BiRhS (space group P213) | r2SCAN+D4 | density 9.78 g cm⁻³ | decomposition energy (negative if stable) -75 meV atom⁻¹; vs experiment: density = 9.88 g/cm³ (pyrite-type derivative, 298 K, X-ray density)
orthorhombic RbCuS (space group Cmcm, No. 63) | HSE | average volume per atom 35.4 A^3/atom
orthorhombic CaSiN2 (space group Pca2_1, No. 29) | HSE | calculated energy gap 5.16 eV; vs experiment: CaSiN2 (orthorhombic, Pbca): optical gap = 4.16 eV (approximate value, diffuse reflection spectrum)
cubic ZrBe (space group Pm-3m, No. 221) | r²SCAN | formation energy per atom -0.12 eV atom⁻¹
tetragonal BiAlO3 (space group P4mm, No. 99) | PBEsol, at 0 K, by one route | spontaneous polarisation 134.2 μC cm⁻²
monoclinic CsSiBr3 (space group P2_1/m, No. 11) | HSE | calculated direct band gap 4.01 eV
Ca2RhH6 (space group P4/mmm) | r²SCAN | formation energy per atom -0.64 eV atom⁻¹
Tl3YF6 (space group Fm-3m) | HSE | calculated direct band gap 4.24 eV | density 6.08 g cm⁻³ | decomposition energy (negative if stable) 74 meV atom⁻¹
Ba2MnS3 (space group Pnma) | r2SCAN+rVV10 | formation energy per atom -2.05 eV atom⁻¹
hexagonal SrMg2Ag3 (space group P6/mmm, No. 191) | r²SCAN | formation energy per atom -0.20 eV atom⁻¹
tetragonal AgCuSe (space group P4/nmm, No. 129) | r2SCAN+rVV10 | formation energy per atom -0.10 eV atom⁻¹
cubic BaPdSb3 (space group Pm-3m, No. 221) | GGA-PBEsol | average volume per atom 29.7 A^3/atom